Computed values

Q: What does RPBE//rev-vdW-DF2 give for adsorbed CCO on Mo(110) (remark: the same calculation in rev-vdW-DF2 missed its lab check)?
A: The formation energy E_f with respect to gaseous CH4, H2O and H2 is 2.77 eV.

Task: estimate the DD-PBE0 result for chlorine substituting for oxygen in amorphous InGaZnO4 with a low density of 5.24 g/cm³ (relative to half a molecule each of Cl2 and O2, electron chemical potential at the CBM, O site with original nearest neighbours Zn at 1.99, 2.00 Å and In at 2.05, 2.16 Å) (remark: a learned potential made the glass; not checked against measurements; one site in one model; includes a lasting rearrangement of the glass).
Answer: E_f (q = +1) 1.85 eV

Q: What does optB88-vdW//rev-vdW-DF2 give for CCHCHCHO adsorbed on Ru(10-11) (remark: the same calculation in rev-vdW-DF2 missed its lab check)?
A: The formation energy E_f with respect to gaseous CH4, H2O and H2 is 2.99 eV.